First-principles data

Within PBEsol+D3, a neutral Zn vacancy (site 1 of 4) in MgCdZn4O6 (space group P3m1) (36-atom cell) (remark: doubtful: the moment doesn't fit the electron count, so bands are partly filled on this k-mesh) is found to have a total spin moment m$_{s}$ of the cell of 1.794 Bohr magnetons and a maximum site-projected spin moment of 0.348 Bohr magnetons. Within PBE+D3, the neutral copper interstitial in rhombohedral lanthanum oxyfluoride (24 atoms/cell) is found to have a total spin moment m$_{s}$ of the cell of 1 Bohr magnetons and a maximum site-projected spin moment of 0.214 Bohr magnetons. Within PBE, C$_{27}$In$_{2}$Si$_{25}$ (space group Imm2) (pair arrangement: intermediate) (remark: doubtful: the moment doesn't fit the electron count, so bands are partly filled on this k-mesh) is found to have a total spin moment m$_{s}$ of the cell of 1.759 Bohr magnetons and a maximum site-projected spin moment of 0.131 Bohr magnetons. A neutral silicon-site vacancy in strontium metasilicate (SrSiO$_{3}$) (space group Pm-3m) (40 atoms/cell) was studied in r2SCAN (remark: doubtful: the moment doesn't fit the electron count, so bands are partly filled on this k-mesh), where its total spin moment m$_{s}$ of the cell equals 2.956 Bohr magnetons and its maximum site-projected spin moment equals 0.194 Bohr magnetons. Within PBE+D3(BJ), an arsenic atom occupying a sulfur lattice site (site 2 of 4) in ordered AlSe$_{0.5}$S$_{0.5}$ (space group P3m1) (1 of 12 replaced) (remark: doubtful) is found to have a total spin moment m$_{s}$ of the cell of 1.003 Bohr magnetons. A nitrogen atom occupying an oxygen lattice site (next to 3 Ca and 3 Sr) in CaO$_{3}$Sr$_{2}$ (space group P-3m1) (-2.4% biaxial strain in the (0001) plane (cubic {111}), 16.7% N substitution) was studied in PBE, where its total spin moment m$_{s}$ of the cell equals 1 Bohr magnetons. Within PBE, Pb substituting for In in Sc2InN3 (space group C2/m) (25% Pb) (remark: doubtful: the moment doesn't fit the electron count, so bands are partly filled on this k-mesh) is found to have a total spin moment m$_{s}$ of the cell of 0.889 Bohr magnetons and a maximum site-projected spin moment of 0.445 Bohr magnetons. A neutral nitrogen-site vacancy (site 1 of 4) in α-silicon nitride (28 atoms/cell) was studied in PBE+D3(BJ), where its total spin moment m$_{s}$ of the cell equals 1 Bohr magnetons and its maximum site-projected spin moment equals 0.206 Bohr magnetons. A sulfur atom occupying an arsenic lattice site (site 3 of 3) in ordered AlAs$_{0.5}$Sb$_{0.5}$ (space group P1) (1 of 6 replaced) was studied in PBE+D3 (remark: doubtful), where its total spin moment m$_{s}$ of the cell equals 0.000 Bohr magnetons and its maximum site-projected spin moment equals 0.000 Bohr magnetons. A neutral indium-site vacancy in InO$_{3}$Sc (space group R-3) (40 atoms/cell) was studied in r2SCAN, where its total spin moment m$_{s}$ of the cell equals 3 Bohr magnetons and its maximum site-projected spin moment equals 0.597 Bohr magnetons. Within PBEsol0, a neutral boron-site vacancy (next to 1 As and 3 Sb) in AsB$_{2}$Sb (space group R3m) (32 atoms/cell) (remark: doubtful) is found to have a total spin moment m$_{s}$ of the cell of 0.250 Bohr magnetons and a maximum site-projected spin moment of 0.072 Bohr magnetons. An indium atom occupying a germanium lattice site (site 2 of 3) in ordered Ge$_{1.5}$Si$_{1.5}$N$_{4}$ (space group Cc) (1 of 6 replaced) was studied in HSE06 (remark: doubtful), where its total spin moment m$_{s}$ of the cell equals 1 Bohr magnetons. Within PBE, a neutral Al vacancy (site 1 of 3) in InAlN2 (space group P3m1) (36-atom cell) (remark: doubtful: the moment doesn't fit the electron count, so bands are partly filled on this k-mesh) is found to have a total spin moment m$_{s}$ of the cell of 2.875 Bohr magnetons and a maximum site-projected spin moment of 0.433 Bohr magnetons. Within r2SCAN, an arsenic atom occupying an oxygen lattice site (3-fold site) in M'-yttrium tantalate (1 of 16 replaced) is found to have a total spin moment m$_{s}$ of the cell of 1 Bohr magnetons and a maximum site-projected spin moment of 0.327 Bohr magnetons. Within PBE, a neutral zinc-site vacancy in zinc chromite (ZnCr$_{2}$O$_{4}$) (space group I4$_{1}$/amd) (28 atoms/cell) is found to have a total spin moment m$_{s}$ of the cell of 0.000 Bohr magnetons and a maximum site-projected spin moment of 2.217 Bohr magnetons. Within LDA, P substituting for O (site 4 of 12) in WMo3O12 (space group Pm) (8.33% P) (remark: doubtful: the moment doesn't fit the electron count, so bands are partly filled on this k-mesh) is found to have a total spin moment m$_{s}$ of the cell of 0.837 Bohr magnetons and a maximum site-projected spin moment of 0.256 Bohr magnetons. Within LAK, a neutral Sb interstitial in Al4Sb3P (space group P-43m) (32-atom cell) (remark: doubtful) is found to have a total spin moment m$_{s}$ of the cell of 1.007 Bohr magnetons. A neutral monovacancy in rhombohedral graphite (carbon) (space group R-3m) (-0.75% biaxial strain in the (0001) plane, 32-atom supercell) was studied in PBE (remark: doubtful), where its total spin moment m$_{s}$ of the cell equals 0.445 Bohr magnetons and its maximum site-projected spin moment equals 0.066 Bohr magnetons. Within r2SCAN, a sulfur atom occupying a chlorine lattice site in magnesium chloride (MgCl$_{2}$) (space group P4$_{2}$/mnm) ((001)-oriented, in-plane biaxial strain of -1%, 1 of 16 sites doped) is found to have a total spin moment m$_{s}$ of the cell of 1 Bohr magnetons and a maximum site-projected spin moment of 0.543 Bohr magnetons. A neutral titanium-on-bromine antisite defect in BrClTi (space group P4/nmm) (24 atoms/cell) was studied in PBEsol (remark: doubtful), where its total spin moment m$_{s}$ of the cell equals 15 Bohr magnetons and its maximum site-projected spin moment equals 1.991 Bohr magnetons. Within PBEsol, a hafnium atom occupying a tantalum lattice site in Li$_{5}$O$_{5}$Ta (space group C2/m) (1 of 6 replaced) is found to have a total spin moment m$_{s}$ of the cell of 0.999 Bohr magnetons and a maximum site-projected spin moment of 0.136 Bohr magnetons. A neutral hafnium-site vacancy in polar orthorhombic hafnium oxide (space group Pca2$_{1}$) (24 atoms/cell) was studied in PBE, where its total spin moment m$_{s}$ of the cell equals 4 Bohr magnetons and its maximum site-projected spin moment equals 0.720 Bohr magnetons. A neutral silicon-site vacancy in ordered Sn$_{0.5}$Si$_{0.5}$C (space group P-4m2) (32 atoms/cell) was studied in r2SCAN, where its total spin moment m$_{s}$ of the cell equals 4.003 Bohr magnetons and its maximum site-projected spin moment equals 0.406 Bohr magnetons. Within PBEsol, a neutral indium-site vacancy (site 1 of 3) in GaIn$_{3}$N$_{7}$Sc$_{3}$ (space group Cm) (42 atoms/cell) (remark: doubtful: the moment doesn't fit the electron count, so bands are partly filled on this k-mesh) is found to have a total spin moment m$_{s}$ of the cell of 1.985 Bohr magnetons and a maximum site-projected spin moment of 0.231 Bohr magnetons. A neutral phosphorus-site vacancy (next to 1 Al and 3 Ga) in Al$_{3}$As$_{4}$Ga$_{3}$P$_{2}$ (space group P3m1) (36 atoms/cell) was studied in PBEsol (remark: doubtful: the moment doesn't fit the electron count, so bands are partly filled on this k-mesh), where its total spin moment m$_{s}$ of the cell equals 0.502 Bohr magnetons and its maximum site-projected spin moment equals 0.051 Bohr magnetons. Within PBEsol, a neutral hafnium-site vacancy in a sheet of hafnium disulfide (HfS$_{2}$) (36 atoms/cell) (remark: doubtful: the moment doesn't fit the electron count, so bands are partly filled on this k-mesh) is found to have a total spin moment m$_{s}$ of the cell of 2.982 Bohr magnetons and a maximum site-projected spin moment of 0.234 Bohr magnetons. Within HSEsol, a neutral nitrogen-site vacancy (site 4 of 6) in AlB$_{4}$GaN$_{6}$ (space group Cm) (36 atoms/cell) (remark: doubtful) is found to have a total spin moment m$_{s}$ of the cell of 0.250 Bohr magnetons and a maximum site-projected spin moment of 0.032 Bohr magnetons. Within LDA, a nitrogen atom occupying an oxygen lattice site (site 2 of 6) in ordered W$_{0.5}$Mo$_{0.5}$O$_{3}$ (space group P2$_{1}$/m) (8.33% N doping) (remark: doubtful) is found to have a total spin moment m$_{s}$ of the cell of 0.144 Bohr magnetons and a maximum site-projected spin moment of 0.070 Bohr magnetons. A tantalum atom occupying a zirconium lattice site (site 2 of 2) in GeO$_{8}$SiZr$_{2}$ (space group I-4) (1 of 4 replaced) was studied in PBEsol, where its total spin moment m$_{s}$ of the cell equals 0.999 Bohr magnetons and its maximum site-projected spin moment equals 0.665 Bohr magnetons. Within LDA, a neutral nitrogen-site vacancy (site 1 of 2) in boron nitride (BN) (space group P-6m2) (36 atoms/cell) is found to have a total spin moment m$_{s}$ of the cell of 0.906 Bohr magnetons and a maximum site-projected spin moment of 0.229 Bohr magnetons. Within PBE+D3(BJ), a phosphorus atom occupying a sulfur lattice site (next to 3 Mo) in ordered W$_{0.5}$Mo$_{0.5}$S$_{2}$ (space group P-6m2) (25% P doping) (remark: doubtful) is found to have a total spin moment m$_{s}$ of the cell of 0.111 Bohr magnetons and a maximum site-projected spin moment of 0.063 Bohr magnetons. Within PBE+U, a tin atom occupying an indium lattice site in InLiO$_{6}$Ti$_{2}$ (space group R3) (1 of 4 replaced) is found to have a total spin moment m$_{s}$ of the cell of 0.993 Bohr magnetons and a maximum site-projected spin moment of 0.205 Bohr magnetons.